compound & symmetry & case & theory & remark & surface energy [J/m2] \\
\hline
Ti6C2N & P42/mnm & (100) surface, 5.0 Å film & LDA & doubtful: it includes the strain energy of another functional's geometry & 3.1 \\
YAgSe2 & P-3m1 & (10-10) surface, 13.9 Å film & GGA-PBEsol & - & 0.6 \\
MgSc2Ir & P4/mmm & (110) surface, 8.8 Å film & GGA-PBEsol & - & 1.2 \\
Ti$_4$NiZn & P4/mmm & (110) facet, 8.4 Å film & WC & doubtful: it includes the strain energy of another functional's geometry & 2.3 \\
Ba6PdAg5 & Cmmm & (100) surface, 8.4 Å film & N12 & doubtful: it includes the strain energy of another functional's geometry & 0.4 \\
BiF3 & P-3c1 & (0001) surface, 7.2 Å film & r2SCAN+SOC & - & 0.4 \\
UIrSn & P-62m & (10-10) surface, 6.3 Å film & GGA-PBEsol & - & 1.6 \\
InGaPAs & Pmm2 & (010) surface, 10.2 Å film & HISS & doubtful: it includes the strain energy of another functional's geometry & 0.7 \\
Nb$_6$Mo$_5$Ru & Immm & (001) facet, 20.3 Å film & r2SCAN+D3(BJ)-ATM & - & 3.1 \\
CsAlSe$_2$ & C2/c & (001) facet, 5.5 Å film & HSEsol & doubtful: it includes the strain energy of another functional's geometry & 0.4 \\
CdHgZn$_2$Te$_4$ & Cm & (010) facet, 4.4 Å film & PET-OMat-S (machine-learned potential) & - & 0.1 \\
Y3PdIn2Al3 & P-62m & (10-10) surface, 18.5 Å film & LDA & doubtful: it includes the strain energy of another functional's geometry & 1.5 \\
KMnCl$_3$ & P4/mbm & (100) facet, 10.3 Å film & BEEF-vdW & not the ground state; doubtful: it includes the strain energy of another functional's geometry & 0.2 \\
ScGe$_2$ & Cmcm & (100) facet, 7.7 Å film & HISS & doubtful: it includes the strain energy of another functional's geometry & 1.5 \\
TaCo$_2$B$_4$ & Immm & (001) facet, 18.5 Å film & r²SCAN & - & 2.8 \\
Pb$_3$S$_2$I$_2$ & C2/m & (110) facet, 12.3 Å film & HISS+SOC & doubtful: it includes the strain energy of another functional's geometry & 0.1 \\
Ta$_3$W$_5$ & P4/mmm & (110) facet, 4.5 Å film & HISS & doubtful: it includes the strain energy of another functional's geometry & 3.7 \\
SrMg$_2$Ir$_2$ & I4/mmm & (100) facet, 13.1 Å film & r²SCAN & - & 1.3 \\
MgLa2Y & I-4m2 & (100) surface, 7.4 Å film & SevenNet-l3i5 (machine-learned potential) & - & 0.4 \\
Cr$_3$CAs & Cmcm & (110) facet, 8.4 Å film & SevenNet-0 (machine-learned potential) & not the ground state & 1.8 \\
ScPdCuSn & F-43m & (110) facet, 4.5 Å film & PET-MAD-S 1.6 (machine-learned potential) & - & 1.3 \\
CsBr$_3$ & R-3m & (11-20) facet, 12.8 Å film & r2SCAN+D3(BJ)-ATM+SOC & doubtful: it includes the strain energy of another functional's geometry & 0.1 \\
VHf$_2$NbC$_4$ & C2/m & (010) facet, 6.3 Å film & GAM & doubtful: it includes the strain energy of another functional's geometry & 2.8 \\
TiGeO4 & C2/m & (100) surface, 14.0 Å film & rigid-ion Morse (force field) & - & 1.4 \\
Mg$_2$CdS$_3$ & Fdd2 & (010) facet, 6.0 Å film & GGA-PBEsol & - & 0.6 \\
D023 MgAg$_3$ & - & (100) facet, 6.1 Å film & r2SCAN+rVV10 & doubtful: it includes the strain energy of another functional's geometry & 1.2 \\
HfRuSi & Pnma & (100) facet, 9.5 Å film & r2SCAN+D3(BJ)-ATM & - & 3.0 \\
MgNi$_2$Al & Fm-3m & (110) facet, 4.1 Å film & LDA & doubtful: it includes the strain energy of another functional's geometry & 1.7 \\
Mn2Fe5Co & R3m & (11-20) surface, 3.6 Å film & PET-OMat-S (machine-learned potential) & - & 2.6 \\
Mn$_3$Pt & Pm-3m & (311) facet, 6.5 Å film & HSE06 & doubtful: it includes the strain energy of another functional's geometry & -0.1 \\
Co$_4$Zn & I4/m & (110) facet, 3.9 Å film & HSE06 & doubtful: it includes the strain energy of another functional's geometry & 2.0 \\
La$_3$Ni$_2$Ge$_2$ & Immm & (100) facet, 8.5 Å film & r2SCAN+rVV10 & - & 1.3 \\